Simulation summary

When c-SrTiO$_{3}$:Si (Pm-3m) with Si_Ti on 12.5% of Ti sites, 2.1×10²¹ cm⁻³ (periodic neutral impurities, r2SCAN lattice of the undoped host, spin-orbit coupling neglected) is calculated with HSE06 on r2SCAN geometries (remark: not checked against measurements), the dopant scattering potential for electrons (rms matrix element times cell volume, between states 0.80 Å⁻¹ apart and 0.09 eV from the band edge) is 58 eV Å³.